ωB97M(2)//PBE0-D3(BJ) predicts that the gas-phase reaction WF3(OH)3 → WF3(OH)2 + OH (remark: not checked against measurements) has a bond dissociation enthalpy at 298 K of 364.9 kJ/mol.
transition-state theory on HSE06-D3(BJ)//r2SCAN+rVV10 gives HfCl4 adsorbed on a full inhibitor layer of aniline (bound by aniline + OH* → C6H6N* + H2O; 4.2 per nm²) on Cu2O(100) with 5.6 bridging OH per nm² (a model of copper's native oxide) (1.43 nm² cell) (remark: not checked against measurements; the adsorbed precursor has a lower state, perhaps behind a barrier; with estimated vibrations) a Arrhenius activation energy of molecular desorption (250 °C) of 0.44 eV, a log10 of the rate constant of molecular desorption in s⁻¹ (150 °C) of 11.2, a log10 of the rate constant of molecular desorption in s⁻¹ (250 °C) of 12.3 and a log10 of the rate constant of molecular desorption in s⁻¹ (350 °C) of 12.9.
r2SCAN on r2SCAN+rVV10 geometries gives a surface Zn atom (bonded to 3 O, and to O of the adsorbate; 1.6 Å below the adsorbate-free surface's top heavy atom) beside intact adsorbed W(CO)6 on clean amorphous InGaZnO4 (coverage 0.86 × 10¹⁴ cm⁻²) (remark: one small patch, and a learned potential made the glass; a bond of the surface opens) a Bader charge of Zn (ground state) of 1.34 e and a Bader charge of Zn (with the core hole, counting its charge) of 1.94 e.
DFT (PBEsol) predicts that polar orthorhombic HfO2 with both Si substitution (6.25% of cation sites) and uncompensated O-site vacancies (3.12% of O sites) (stress-free, Hf30Si2O62 SQS supercell, one configuration) (remark: not checked against measurements) has a lattice constant a of 5.230 Å, a lattice constant b of 4.982 Å and a lattice constant c of 4.982 Å.
r2SCAN ΔSCF on r2SCAN+rVV10 geometries predicts that a Zr atom (in C2H7NOZr; bonded to O and N, and to 3 O of the surface) of the adsorbed product of the step (O)2Zr(NMe2)2* + H2O → (O)2Zr(NMe2)(OH)* + HNMe2 (earlier: Zr(NMe2)4 binds at O-H and loses NMe2 as HNMe2, then the grafted group loses NMe2 as HNMe2 to another O-H) on hydroxyl-covered monoclinic ZrO2(-111) with a bridging OH density of 4.5 × 10¹⁴ cm⁻² (coverage 0.75 × 10¹⁴ cm⁻²) (remark: not checked against measurements; the product may have lower forms; less sure for a transition metal in a compound) has a core-level Zr 3d5/2 binding-energy shift (relative to Zr bonded to 4 N in gaseous Zr(NMe2)4) of 0.54 eV, an initial-state part of the Zr 3d5/2 shift (relative to Zr bonded to 4 N in gaseous Zr(NMe2)4) of 1.03 eV and a final-state (screening) part of the Zr 3d5/2 shift (relative to Zr bonded to 4 N in gaseous Zr(NMe2)4) of -0.49 eV.
LAK on r2SCAN geometries predicts that an O atom (bonded to 1 In and 3 Zn at 1.95 to 2.10 Å) in a-InGaZnO (In:Ga:Zn = 2:1:2) (pristine, quenched model 4) (remark: such values missed their lab check; a learned potential made the glass) has a quadrupole coupling C_Q of ¹⁷O of -1.93 MHz.
PBE0-D3(BJ) predicts that the gas-phase reaction AlEt2Cl → AlHEtCl + C2H4 has a magnitude of the transition state's imaginary frequency of 640 cm-1, a C-H distance in the transition state (breaking bond) of 1.746 Å, a Al-C distance in the transition state (breaking bond) of 2.122 Å and a Al-H distance in the transition state (forming bond) of 1.662 Å.
r2SCAN+rVV10//rev-vdW-DF2 gives the bond scission of adsorbed CH3 that gives CH2* and H* on rhodium (211) (remark: the same calculation in rev-vdW-DF2 missed its lab check; the slab's lower magnetic state isn't used) an activation barrier from the adsorbed reactant of 0.41 eV.
HSE06+rVV10 on r2SCAN+rVV10 geometries predicts that one Ca atom on free-standing graphene with a Stone-Wales defect (remark: the same calculation in r2SCAN+rVV10 missed its lab check) has a binding energy (at its deepest site, against the free atom, positive if bound) of 2.03 eV, an energy relative to the free atom (at the transition state for passing through) of 6.59 eV, an energy relative to an adatom on the pristine sheet (at its deepest site) of -1.13 eV and an energy relative to an adatom on the pristine sheet (at the transition state for passing through) of 7.50 eV.
r2SCAN+rVV10 predicts that the reaction Si-C + H2 → Si-H + H-C of one molecule with one Si-C bond in amorphous Si40C44H60 (SiC:H, [H] = 42 at.%) (at one 2.1 Å bond picked for a low product, with the attacked Si bonded to 4 C, and the leaving C to 4 Si at angles of 98°, 109° and 128° to the bond, before the molecule comes) (remark: the glass is a bond-switching model) has a Bader charge of the attacked Si of 2.52 e and a Bader charge of the leaving C of -2.63 e.
DD-PBE0 predicts that interstitial O in amorphous In-Ga-Zn oxide (In:Ga:Zn = 3:2:1) (at a site where it rests at charge 0 as a peroxide ion, with O bonded to Zn at 2.10 Å, In at 2.13 Å, In at 2.37 Å, and O bonded to Ga at 2.08 Å, In at 2.27 Å, In at 2.58 Å, Fermi level at the conduction band minimum, against ½O2) (remark: a learned potential made the glass; not checked against measurements, and a related check on crystals missed; one site in one model) has a formation energy (charge 0) of 1.02 eV and a formation energy (charge -2) of -1.20 eV.
r2SCAN ΔSCF on HSE06 geometries predicts that an O atom (bonded to 3 Al at 1.74 to 1.90 Å; 2.6 Å from the defect's centre; 4.7 Å into the amorphous Al2O3 from the interface) at an O vacancy (charge +2; 5.4 Å into the amorphous Al2O3 from the interface) in a stack of a-Al2O3 on (-201)-oriented β-Ga2O3 (remark: atoms' shifts narrowly missed their lab check; one small model of the interface; the glass has partly ordered; includes a wider rearrangement of the stack; atoms move off their sites) has a core-level O 1s binding-energy shift (relative to the same atom without the defect) of 0.68 eV.